Computed values

## Ca3Pd2Zn7 [R-3m]
r2SCAN results
ε_1 at 633 nm: -16
optical dielectric constant (imaginary part, 633 nm): 11

## K2BiSbS4 [P2/m]
r2SCAN+rVV10 shifted to the HSE06 gap results
refractive index along c* at a wavelength of 589 nm: 2.96
n (E ∥ a, λ = 589 nm): 3.33
b-axis refractive index at 589 nm: 3.34

## Ca3Cu2In4 [C2/m]
r2SCAN results
average QTAIM atomic volume of Ca: 14.9 Å^3
average QTAIM atomic volume of Cu: 23.8 Å^3
average QTAIM atomic volume of In: 31.2 Å^3

## Ga2Cr4O9 [P-3c1]
HSE06 results
calculated band gap E_g: 4.34 eV

## Cs3VO3Se [P21/m]
r2SCAN+rVV10 results
K/μ: 1.91
longitudinal wave speed c_L: 3.11 km/s
transverse sound velocity: 1.72 km/s
mean sound velocity v_m: 1.92 km/s
Debye temperature (Θ_D): 192 K
minimum lattice thermal conductivity: 0.41 W m-1 K-1

## BaSmCuO2(BO3) [P4bm]
r2SCAN shifted to the HSE06 gap results
remark: 4f levels left out
photon energy hν at the 1 per micron onset of direct absorption: 3.72 eV
calculated E_onset − E_g: 0.84 eV
photon energy hν at the 10 per micron onset of direct absorption: 3.72 eV
α_dir(589 nm): 0.00 per μm
ideal solar cell efficiency for a 0.5 μm thick absorber with direct absorption only: 0.4 %

## VNiRuRh [Pmmm], 99Ru Mössbauer resonance
r2SCAN results
δ(Ru) relative to metallic Ru: 0.03 mm/s
e²qQ for Ru: -0.38 mm/s
V_zz at the Ru nucleus: -4.86 ×10²¹ V/m²
η of the EFG at Ru: 0.87

## C8H8Cl2CuNO2 [P-1]
r2SCAN+rVV10 results
shortest H–O bond length: 1.01 Å
shortest N–H bond length: 1.03 Å
shortest H–C bond length: 1.08 Å
shortest C–O bond length: 1.24 Å
d_NN(C–C): 1.37 Å
shortest Cu–C bond length: 2.02 Å

## RbTl2CrCl6 [P21/c]
r2SCAN+U+rVV10 results
effective hole mass along a direction tilted 3° from the c axis: 2.4 m0
hole effective mass along [010]: 5.4 m0
m_h at 3° to the (100) plane normal: 18 m0

## Hf5ZrIn6 [Immm]
r2SCAN results
CIE 1976 lightness: 75
CIE a*: 1
CIE 1976 b* coordinate: 3
C* (CIELAB color): 3

## VHO [F-43m]
r2SCAN shifted to the HSE06 gap results
photon energy hν at the 10 per micron onset of direct absorption: 3.83 eV
α_dir(589 nm): 0.00 per μm
ideal solar cell efficiency for a 0.5 μm thick absorber with direct absorption only: 0.2 %

## LaNiPdAl [P-3m1]
r2SCAN results
V_zz at the La nucleus: -9.12 ×10²¹ V/m²
η of the EFG at La: 0.00
absolute value of the nuclear quadrupole coupling constant of lanthanum: 45.4 MHz
highest-frequency La NQR line: 9.74 MHz
V_zz at the Ni nucleus: 6.91 ×10²¹ V/m²
η of the EFG at Ni: 0.00

## Hf3NiPd3As4 [Pm]
r2SCAN results
V_zz at the Ni nucleus: 1.20 ×10²¹ V/m²
η of the EFG at Ni: 0.32
absolute value of the nuclear quadrupole coupling constant of nickel: 4.69 MHz
highest-frequency Ni NQR line: 2.39 MHz

## InSn [Cmmm]
r2SCAN results
cell volume per atom: 26.9 Å^3/atom

## Co5(TeO3)4Cl2 [C2/c]
r2SCAN+U+rVV10 results
conduction-band effective mass along b: 7.1 m0
conduction-band effective mass at 9° from [101]: 23 m0
conduction-band effective mass at 3° from [10−1]: 36 m0

## EuMg2H6 [P4/mmm]
r2SCAN results
reflectance at 450 nm: 11 %
reflectance at 550 nm: 14 %
reflectance at 633 nm: 14 %
reflectance at 650 nm: 13 %

## HfCuAl [P-62m]
r2SCAN results
wavelength of the reflectance dip: 610 nm
dip reflectance: 53 %

## C14H10N2O9Zn [C2/c]
r2SCAN+rVV10 results
electron effective mass m_e* at 19° from a: 2.0 m0
electron m* at 19° relative to the a–b plane normal: 7.6 m0
conduction-band effective mass along b: 19 m0

## GeIrSe [P21]
r2SCAN+SOC results
r2SCAN gap with SOC: 0.82 eV

## Ba2ZrNbO6 [Fm-3m]
r2SCAN results
shear modulus μ: 95.7 GPa
Young's modulus E: 243 GPa
Poisson's ratio σ: 0.27
ρ: 6.44 g/cc
incompressibility K: 174 GPa
A^U: 0.17

## Rb2AcNpO6 [Fm-3m]
HSE06 results
calculated band gap E_g: 3.01 eV

## SrAg8Al4 [I4/mmm]
r2SCAN results
d_NN(Al–Al): 2.68 Å
shortest Ag–Al bond length: 2.72 Å
shortest Sr–Ag bond length: 3.25 Å

## Ti3Si2 [P4/mbm]
r2SCAN results
formation energy: -0.80 eV atom⁻¹

## NaLiSbCl6 [P-31c]
HSE06 results
max abs(m) in Sb atomic spheres: 0.19 μB
max abs(m) in Cl atomic spheres: 0.11 μB